Simulation summary

| Compound | Space group | System | Theory | Remark | Result |
|---|---|---|---|---|---|
| AbbA BccB-stacked parallel GaS bilayer | - | under +2% biaxial strain, stacking listed bottom to top, anions in uppercase | optB86b-vdW | not checked against measurements | VBM relative to the vacuum level above -6.023 eV; CBM vs. vacuum (top surface) -4.348 eV |
| amorphous In-Ga oxide (In:Ga = 2:1) | - | Ga atom (neighbours O at 1.90, 1.91, 1.97 and 2.02 Å; H at 1.72 Å; nearest metal Ga at 3.11 Å; 1.72 Å from the defect) at an O vacancy with one H 4.4 Å away (charge +1; as H on metal; the missing O was bonded to 1 In and 2 Ga; the metals nearest to the vacant site are Ga at 2.1 Å, Ga at 2.5 Å, In at 2.7 Å, In at 3.1 Å and Ga at 3.2 Å) | HSE06 ΔSCF on r2SCAN geometries | not checked against measurements; a learned potential made the glass; without the cell's charged background, about 0.2 eV higher per unit of positive charge | Ga 2p XPS binding energy shift vs. the mean over Ga atoms in the defect-free film 0.01 eV |
| Nb | Im-3m, cubic | sheared along [11-1] on (112), cell otherwise free to relax | r2SCAN | the structure may change to another form before the highest stress | shear component of the Cauchy stress at an imposed shear strain of 8.8% 2.34 GPa; shear component of the Cauchy stress at an imposed shear strain of 10.5% 3.10 GPa; shear component of the Cauchy stress at an imposed shear strain of 14% 4.96 GPa; shear component of the Cauchy stress at an imposed shear strain of 17.5% 6.74 GPa; shear component of the Cauchy stress at an imposed shear strain of 21% 8.40 GPa; shear component of the Cauchy stress at an imposed shear strain of 24.5% 9.93 GPa |
| anatase TiO2(001) fluorinated with 4.7 terminal F nm⁻², with 3.1 O nm⁻² each exchanged for 2 F | - | 1.28 nm² slab cell | r2SCAN+rVV10 | a rebuilt layer, which a real surface needn't reach | mean Bader charge before modification of surface Ti bonded to 1 F of the added atoms 2.35 e; Q_Bader (mean, after modification) of surface Ti bonded to 1 added F 2.38 e; avg. Ti-O back bond length, surface before modification, intact bonds, surface Ti with 1 added F 1.942 angstrom; post-modification average Ti–O back-bond distance (unbroken bonds) at surface Ti sites with 1 added F 1.940 angstrom |
| hydroxylated α-cristobalite SiO2(101) (single silanols, 4.9 OH/nm²) | - | band of the Si-O stretch of OH bonded to Si (one mode per cell) at the reacting site after the step O-MoCl4* + H2S → O-MoCl3(SH)* + HCl (earlier: MoCl5 binds at O-H and loses Cl as HCl), 1.6 nm² per periodic cell | PBEsol | not checked against measurements; the product may have lower forms | I_IR per cell (E ⊥ surface) 15 km/mol |
| amorphous In-Ga-Zn oxide (In:Ga:Zn = 5:1:6) | - | In atom (bonded to 5 O; 3.51 Å from the defect) at an O vacancy holding one H (charge +1; as H on metal; the missing O was bonded to 3 In; nearest metals In at 2.1 Å, In at 2.3 Å, In at 2.5 Å, Zn at 3.4 Å and In at 3.5 Å) | HSE06 on r2SCAN geometries | such values missed their lab check, which had only other elements; a learned potential made the glass | quadrupole coupling constant C_Q of ¹¹⁵In -151 MHz |
| a-InGaZnO (In:Ga:Zn = 2:1:3) | - | O atom (neighbours Zn at 1.94 Å (which has 4 O), Zn at 2.03 Å (4 O), In at 2.10 Å (6 O), Zn at 2.13 Å (4 O)), melt-quench model no. 2, without defects, 1 eV smearing, energy calibration from the experimental ZnO peak position | r2SCAN with half a core hole | not checked against measurements; a learned potential made the glass | σ_abs at the only O K-edge peak 1.21 Mb |
| metathesis reaction SnH3Cl + AlH3 → SnH4 + AlH2Cl in the gas phase | - | - | ωB97X-D3(BJ) | - | r_Al–Cl (new bond in product 2) 2.10 angstrom; Mayer bond order of the new Al-Cl bond in the second product 1.18; Hirshfeld atomic charge of Al in the second reaction product 0.52 e |
| reaction H2* → 2 H* on Si-terminated IrSi(011) (axes b < a < c) precovered with 15.3 Si per nm² | - | slab cell with a surface area of 1.57 nm² | RPBE//rev-vdW-DF2 | a stray imaginary mode, so a lower structure may lie near; the layer is metastable | activation barrier relative to the adsorbed reactant 0.66 eV |
| RhSi | Pnma | Os migration by the vacancy mechanism, on Rh's site, paired with a vacancy of Rh, axes b < a < c | RPBE on r2SCAN geometries | not checked against measurements | E_b(solute–vacancy), with E_b > 0 for attraction 0.20 eV |
| wurtzite Al0.67Sc0.33N(0001) film sandwiched between Ti-terminated TiN(111) electrodes under short-circuit conditions | - | 8 cation planes thick, ordered alloy with zigzag chains of the rarer cation, rock-salt TiN strained to fit the film, single domain, with Mg in place of all the outermost cations at its top interface, at the bottom electrode | LDA on r2SCAN+rVV10 geometries | the same calculation in r2SCAN+rVV10 missed its lab check; the electrode is strained by up to 5.6%; an interface reacted; includes any change in the interface's bonding | Δφ_Bn on switching P from pointing toward the electrode to pointing away from it -1.04 eV |
| amorphous Ga-Zn oxide (Ga:Zn = 1:5) | - | O atom (bonded to 2 Ga and 2 Zn; 2.88 Å from the defect) at an O vacancy (charge 0; the missing O was bonded to 1 Ga and 2 Zn; nearest metals Zn at 1.6 Å, Zn at 1.6 Å, Ga at 1.6 Å, Zn at 3.2 Å and Zn at 3.4 Å) | LAK on r2SCAN geometries | such values missed their lab check; a learned potential made the glass; the sign means little, as η is near 1 | ¹⁷O QCC (C_Q) 3.66 MHz |
| GaN | - | Ca-P pair (Ca(Ga)–P(N)), total magnetic moment 0 μB for q = +3 and 1 μB for q = +2, metastable configuration at q = +2 | r2SCAN | it has rearranged away from the named sites; one charge is never the lowest (negative U); the same atoms are lower as another defect; from an extrapolated curve; such values missed their lab check | E(q = +3, R_eq of q = +2) − E(q = +3, R_eq of q = +3) 1.32 eV; E(q = +2, R_eq of q = +3) − E(q = +2, R_eq of q = +2) 2.17 eV |
| indium zinc oxide (amorphous, 1 In per 2 Zn) | - | In atom (with a share of the trapped electrons; neighbours O at 2.17, 2.20, 2.26 and 2.29 Å; nearest metal Zn at 2.76 Å; 2.33 Å from the defect) at an O vacancy holding one H (charge -1; as H on metal; the missing O was bonded to 2 In and 2 Zn; nearest metals Zn at 1.9 Å, In at 2.1 Å, In at 2.3 Å, Zn at 2.7 Å and Zn at 3.2 Å) | LAK ΔSCF on r2SCAN geometries | not checked against measurements; a learned potential made the glass; it may ionize in a larger cell; metals trap two of the electrons, and in HSE06 such forms are almost never as stable as charge +1; without the cell's charged background, about 0.2 eV higher per unit of positive charge | In 3d XPS binding energy shift vs. the mean over In atoms in the defect-free film -0.61 eV |
| O vacancy with added 2 F near the interface of SiO2 on Si(001) (model 2) | - | 0.8 Å deep in Si, measured from interface 1 | HISS | one site in one model; not checked against measurements | binding energy of 2 F relative to free atoms (positive = bound), in charge state 0 before and after 8.96 eV; energy released on binding 2 free F atoms, E_F = E_VBM of Si 8.96 eV; binding energy relative to 2 atomic F (positive if bound), Fermi level at the center of the Si bandgap 8.96 eV; energy released on binding 2 free F atoms, E_F = E_CBM of Si 8.96 eV |
| gaseous CrCp(OH) | - | name: (cyclopentadienyl)(hydroxo)chromium | ωB97X-D3(BJ) | - | q_Hirshfeld(Cr) 0.48 e; Hirshfeld (stockholder) charge of coordinated cyclopentadienyl -0.16 e; sum of Hirshfeld atomic charges over the OH ligand -0.32 e; integrated spin density on the Cr atom (Hirshfeld partitioning) 3.75; Hirshfeld spin density on the cyclopentadienyl ligand 0.18; OH ligand Hirshfeld spin population 0.06 |
| a-InGaZnO (In:Ga:Zn = 3:1:1) | - | In atom (neighbours O at 2.07, 2.08, 2.09 and 2.33 Å; nearest metal Ga at 2.94 Å; 2.96 Å from the defect) at an O vacancy holding one H (charge 0; as H on metal; the missing O was bonded to 1 In and 3 Zn; nearest metals Zn at 2.0 Å, Zn at 2.0 Å, In at 2.2 Å, Zn at 2.8 Å and In at 3.0 Å) | r2SCAN | not checked against measurements; a learned potential made the glass; it may ionize in a larger cell; this method's Ga and In couplings were 30 to 70% too small in two measured radicals; the isotropic part lacks core polarization; this form is never the stable one in HSE06 | a_iso(¹¹⁵In) 2212 MHz; principal value of A(¹¹⁵In) with the smallest magnitude 2166 MHz; middle eigenvalue of the In-115 hyperfine matrix (ordered by magnitude) 2171 MHz; strongest principal hyperfine coupling to the indium-115 nucleus 2300 MHz |
| MgZnO2 | Pmc2_1, orthorhombic | substitutional In on the Zn site (In(Zn)), alloy with an ordered atomic arrangement | DD-RSH-CAM | - | shortest In–O bond length, q = +1 2.03 angstrom; Δr(In) from the lattice site, q = +1 0.04 angstrom |
| reaction CH3OH* → CH3* + OH* on Ir(211) precovered with 1.6 (Cp) per nm² | - | slab cell with a surface area of 1.82 nm² | r2SCAN+rVV10//rev-vdW-DF2 | the same calculation in rev-vdW-DF2 missed its lab check on clean surfaces' barriers; the clean surface's cell may differ in width | transition-state energy relative to that on the clean surface, both referenced to the gas phase 0.11 eV |
| hydrolysis of the Cd–Te bond in the CdTe cluster model Cd(OH)(H2O)2-TeH by H2O in aqueous solution | - | pure-water hydrolysis, 3 explicit water molecules added | ωB97M-V/SMD//B3LYP-D4 | this method missed its lab check; the change with temperature is unreliable; the metal has fewer neighbors than in many solids, so may react far more easily than its film; the metal may hold too few waters; ωB97M-V's barriers on metals are below measured ones | largest free energy barrier at 80 °C measured from the reactants or any preceding minimum 64.8 kJ/mol; log₁₀(k_TST/s⁻¹) per bond (pure H₂O, 80 °C) 3.3; largest free energy barrier at 160 °C measured from the reactants or any preceding minimum 80.4 kJ/mol; log₁₀(k_TST/s⁻¹) per bond (pure H₂O, 160 °C) 3.3 |
| amorphous Ga2O3 | - | Ga atom (neighbours O at 1.85, 1.85 and 1.95 Å; H at 1.59 Å; nearest metal Ga at 3.09 Å; 1.59 Å from the defect) at an O vacancy holding two H (charge 0; as two H on metals; the missing O was bonded to 3 Ga; nearest metals Ga at 1.9 Å, Ga at 2.2 Å, Ga at 2.6 Å, Ga at 2.7 Å and Ga at 2.9 Å) | r2SCAN | such values missed their lab check; a learned potential made the glass | C_Q (e²qQ/h) of ⁷¹Ga -26.8 MHz; η_Q 0.77 |
| clean InAs(110) surface | - | reaction NH3(g) → NH2* + H* (dissociative adsorption; NH2 goes to the In atom and H to the As atom) at two bonded surface atoms (bare In and bare As), in-plane supercell area 1.57 nm² | transition-state theory on ωB97M-V//r2SCAN+rVV10 | r2SCAN+rVV10 missed its lab check on barriers | log10 r (r in s⁻¹ per free site), from the gas phase at 1 Torr and 400 °C -4.7; log10 r (r in s⁻¹ per free site), from the gas phase at 1 Torr and 550 °C -3.3; log10 r (r in s⁻¹ per free site), from the gas phase at 1 Torr and 700 °C -2.2; log10 of the rate coefficient in s⁻¹ for crossing the barrier out of the adsorbed state at 400 °C -2.5; log10 of the rate coefficient in s⁻¹ for crossing the barrier out of the adsorbed state at 550 °C 0.4; log10 of the rate coefficient in s⁻¹ for crossing the barrier out of the adsorbed state at 700 °C 2.4 |
| a-InGaZnO (In:Ga:Zn = 10:1:1) | - | O atom (bonded to 2 In and 1 Ga; 2.91 Å from the defect) at an O vacancy holding one H (charge -1; as H on metal; the missing O was bonded to 3 In; nearest metals In at 1.8 Å, In at 2.2 Å, In at 2.2 Å, In at 2.9 Å and In at 3.6 Å) | r2SCAN | not checked against measurements; a learned potential made the glass; it may ionize in a larger cell; metals trap two of the electrons, and in HSE06 such forms are almost never as stable as charge +1; without the cell's charged background, about 0.2 eV higher per unit of positive charge; with the core hole its sign may differ | O 1s BE shift (initial state only) vs. mean O BE of the defect-free film 0.32 eV; initial-state contribution to the O 1s binding energy shift, referenced to the same atom with no defect present -0.04 eV |
| gaseous HfCl3(OAc) | - | name: (acetato)trichlorohafnium | G0W0@ωB97X-D3(BJ)//ωB97X-D3(BJ) | not checked against measurements | binding energy of occupied level 7, counted from the highest, with levels of like energy grouped 12.8 eV; binding energy of occupied level 8, counted from the highest, with levels of like energy grouped 13.0 eV; binding energy of occupied level 9, counted from the highest, with levels of like energy grouped 13.3 eV; binding energy of occupied level 10, counted from the highest, with levels of like energy grouped 13.9 eV; binding energy of occupied level 11, counted from the highest, with levels of like energy grouped 15.1 eV; binding energy of occupied level 12, counted from the highest, with levels of like energy grouped 15.6 eV |
| atomic C surface species on the Al-terminated (100) face of NiAl | - | - | rev-vdW-DF2 | this method missed its lab check | E_form using CH4 gas and H2 gas as references 1.03 eV |
| a free-standing (110) film of 8 cation layers cut from polar orthorhombic (Pca21) HfO2 | - | polar axis c, at +3% biaxial strain, bare | r2SCAN+rVV10 | not checked against measurements; it may have no barrier to the lower form; only metastable | γ_surf (mean of both faces, relative to the equally strained crystal) 1.9 J m⁻²; energy above the unstrained bulk P21/c phase 698.8 meV per cation; energy relative to the most stable structure found for this film 16 meV per cation; absolute value of the vacuum-level discontinuity across the film 0.00 eV |
| Mo | Im-3m | Ru-N pair (Ru on Mo's site and interstitial N), 108-site supercell, 4.84 Å apart, sharing 1 host neighbour, N beside 6 Mo | r2SCAN | - | minimum N-Mo distance 1.95 angstrom |
| second transition state in Ge-O bond breaking of Ge(OGeH3)2(OH)-OGeH3 (a GeO2 cluster) by H3O⁺-driven acid hydrolysis in water | - | 3 further explicit waters, etchant at 1 mol/L, associative path; at this point: H transfer | B3LYP-D4/C-PCM | - | Ge(central)–O(leaving) bond length 1.773 angstrom; modulus of the imaginary frequency ω_i 544 cm⁻¹ |
| SiCl4 + HBr → SiBrCl3 + HCl (gas-phase protonolysis) | - | - | ωB97X-D3(BJ) | - | S(products) − S(reactants) at 298 K and 1 bar 11.1 J/(mol K); change in zero-point energy on reaction 0.4 kJ/mol |
| indium zinc oxide (amorphous, 2 In per 1 Zn) | - | O atom (bonded to 2 In and 1 Zn; 2.83 Å from the defect) at an O vacancy (charge +2; the missing O was bonded to 3 In and 1 Zn; nearest metals In at 2.3 Å, In at 2.3 Å, In at 2.6 Å, Zn at 2.7 Å and In at 3.3 Å) | HSE06 on r2SCAN geometries | such values missed their lab check; a learned potential made the glass; includes a lasting rearrangement of the glass | ¹⁷O QCC (C_Q) 4.34 MHz |
| bare SnO2(110) in the rutile structure | - | ordered monolayer of the carboxylic acid C12H24O3 (R-COOH → RCOO* + H*, R = 11-hydroxyundecyl, H* on a surface anion), areal density 3.11 nm⁻², 2-molecule supercell | BEEF-vdW on rev-vdW-DF2 geometries | this kind of calculation missed its lab check; sensitive to the slab's thickness; such changes were mostly too negative | ΔΦ (vacuum level shift, no band bending) -2.43 eV |
| indium gallium oxide (amorphous, 1 In per 2 Ga) | - | 24 In atoms, defect-free quenched configuration #5 | r2SCAN | such values missed their lab check, which had only other elements; a learned potential made the glass | ¹¹⁵In C_Q magnitude averaged over all sites 223 MHz; mean abs(C_Q) of ¹¹⁵In (15 sites, In–O CN = 5) 221 MHz; mean abs(C_Q) of ¹¹⁵In (9 sites, In–O CN = 6) 226 MHz |